Q: What does PBEsol on HSE06 geometries give for P on Si's site next to vanadium (V, which isn't a vacancy) on Si's site in 4H-SiC (P63mc) (4H polytype, charge 0, spin 1, on the quasi-cubic site of Si and the quasi-cubic site of Si, about C1 symmetry, nucleus: V with 4 C at 2.01 to 2.06 Å, part of the defect and with the most spin)?
A: The spin density integrated over the atom's Voronoi cell is 1.689 electrons.

Task: estimate the r2SCAN+rVV10 result for held-flat layered hexagonal AlN with P on the anion site at 4.17% occupancy (stress-free, Al48P2N46 cell) (remark: not checked against measurements).
Answer: unit-cell edge length a 3.312 Å and lattice parameter c 4.237 Å

Task: estimate the HISS result for an O vacancy near the interface of amorphous Y2O3 on amorphous SiO2 (1.7 Å into the amorphous Y2O3 from interface 1, at a site bonded to 4 Y) (remark: one site in one model; a metastable level in HSE06; the glass itself may hold the carrier; not converged with the cell's size; a lower structure may be missing; the same calculation in HSE06 missed its lab check).
Answer: Et − Ev (+2/+1), a-Y2O3 5.05 eV

Task: estimate the PBE0-D3(BJ)/SMD//B3LYP-D4 result for acid hydrolysis of the Si–O bond in the SiO2 cluster model Si(OSiH3)(OH)2-OSiH3 by aqueous H3O⁺ (1 further explicit water, etchant at 1 mol/L, associative path) (remark: this method missed its lab check; in ωB97M-V/SMD it lies below a neighboring minimum, so is no barrier from that side; with so few waters the separated reactants lie too high, so the etchant seems too reactive).
Answer: G_rel of the Si–O bond-forming, H-transfer transition state TS1 (25 °C, zero at separated reactants) 78.5 kJ/mol